DFT results

PBEsol ΔSCF on r2SCAN+rVV10 geometries gives a C atom (in C6H5CoO; bonded to H, 2 C and Co; one of 5 alike) of the adsorbed product of the step CoCp(CO)2 → Co(C5H5)(CO)* + CO* on bare Pd(111) (coverage 0.95 per nm²) (remark: not checked against measurements; may be in another magnetic state; the product may have lower forms) a core-level C 1s binding-energy shift (relative to C bonded to H, 2 C and Co in gaseous CoCp(CO)2, after adding the adsorbate-free surface's work function) of -1.51 eV. ωB97M-V/C-PCM//B3LYP-D4 gives the water-only wet step that hydrolyses the Si-O bond of Si(OH)$_3$-OSi(CH$_3$)$_3$ (silylated oxide or low-k film cluster model) (neat H₂O, associative path, 3 added explicit H₂O) (remark: this method missed its lab check) an overall free-energy barrier ΔG‡ (25 °C, largest climb from the reactants or any earlier minimum) of 107.3 kJ mol⁻¹ and a base-10 logarithm of the per-bond Eyring rate (s⁻¹) in neat water at 25 °C of -6.0. r2SCAN+rVV10 predicts that one triplet O2 molecule in CaMgSi$_2$O$_6$ with an amorphous structure (remark: not checked against measurements; a learned potential made the glass; the search can miss sites where the gas takes an electron or reacts; in some cells a lower path may be missing, or what the saddle joins is unconfirmed, or one of the path's saddles is unconfirmed, so the barrier may be too low, or the top is approximate, as no saddle converged) has a median percolation barrier for permeation through 5 glass cells, each measured from the free gas of 1.51 eV, a ZPE-corrected E$_a$ for permeation (energy maximum on the lowest-barrier route through the amorphous solid, relative to the free gaseous permeant, median of 5 cells) of 1.55 eV, a median E$_a$ for diffusion (highest transition state on the easiest route through the glass vs. the most stable site, n = 5 cells) of 1.58 eV and a migration energy E$_m$ including zero-point energy (highest point of the easiest path across the glass, relative to the most stable site, 5-cell median) of 1.60 eV. LAK on r2SCAN geometries gives an O atom (bonded to 1 In and 4 Zn; to 1 In and 3 Zn without the defect; 2.89 Å from the defect) at an O vacancy holding one H (charge +1; as H on metal; the missing O was bonded to 1 In and 3 Zn; nearest metals Zn at 1.9 Å, Zn at 2.0 Å, In at 2.3 Å, Zn at 2.6 Å and Zn at 3.4 Å) in amorphous indium-zinc oxide (1:2 In:Zn) (remark: such values missed their lab check; a learned potential made the glass) a nuclear quadrupole coupling constant C_Q of ¹⁷O of -2.07 MHz.